With PBEsol, we obtain for Sr3As2 (No. 164) (constrained to the Ca3As2 lattice) a mean distance to the nearest neighbour of 2.953 Å and a mean distance from the Sr site to its first shell of neighbours of 3.186 Å.
With HSE06+D3(BJ), we obtain for ZrS3 (P21/m) (+0.75% uniaxial strain along [100]) a calculated smallest direct gap of 2.012 eV, an energy relative to the unstrained cell of 0.360 meV/atom and a uniaxial stress, positive in tension of 0.873 GPa. As measured, unstrained ZrS3 (ZrSe3 type, P21/m) has a smallest direct gap of 2.57 eV (single crystal, E perpendicular to b, optical absorption).
With AM05, we obtain for BeZnSn2P2As2 (No. 1) (remark: doubtful: it includes the strain energy of another functional's geometry) a formation energy of -0.17 eV/atom.
With HISS, we obtain for Ge2SSeTe2 (P3m1) (on the lattice of Sn2SSeTe2) a calculated band gap of 0.00 eV.